## RuAl (space group Pm3̄m), S at a vacancy trap on the Ru sublattice, S with 7 Ru and 4 Al neighbors, one Al leaving its site to form the antisite Al_Ru
PBEsol on rescaled r2SCAN geometries results
remark: not checked against measurements
vacancy trapping energy of interstitial sulfur neglecting zero-point energy (positive when trapping is favorable): 3.40 eV
energy released when the vacancy captures an interstitial S atom (positive if exothermic, with r²SCAN zero-point correction): 3.44 eV